DFT results

orthorhombic CaHfO$_{3}$ [Cmcm, No. 63], sodium atom occupying a calcium lattice site (4-fold site), 1 in 8 by r2SCAN+rVV10 => energy of substitution 5.14 eV
hexagonal Be$_{2}$Hf [P6/mmm, No. 191], titanium atom occupying a hafnium lattice site, 1 in 12 by r2SCAN => energy of substitution 0.25 eV
SnS2 [R-3m], Sc substituting for Sn (site 2 of 2), 1 in 12 by rVV10 => energy of substitution -2.58 eV
Mg2C3 [Pnnm], Au substituting for Mg, 1 in 12 by r2SCAN => energy of substitution 3.72 eV
Y2PdAg [Fm-3m], Zn substituting for Ag, 1 in 8 by PET-MAD-S 1.6 (machine-learned potential) => energy of substitution -0.13 eV
Ag2Cr2SiS6 [C2/m], I substituting for S (3-fold site), 1 in 18 by SCAN+rVV10 (remark: not the ground state; doubtful: it includes the strain energy of another functional's geometry) => energy of substitution 0.93 eV
tetragonal ZrP$_{2}$S$_{6}$ [P4$_{2}$/m, No. 84], tin atom occupying a phosphorus lattice site, 1 in 8 by PBEsol => energy of substitution 1.69 eV
monoclinic Ti$_{5}$CrN$_{6}$ [C2/m, No. 12], tungsten atom occupying a titanium lattice site (site 3 of 3), 1 in 15 by r2SCAN (remark: not the ground state; doubtful: it includes the strain energy of another functional's geometry) => energy of substitution 3.80 eV